Sr5Sn2P6 [Pbam] was studied in HSE06, where its computed bandgap energy equals 0.74 eV.
Within HSE06, NaGaSiO4 [P63, #173] is found to have a computed bandgap energy of 5.86 eV.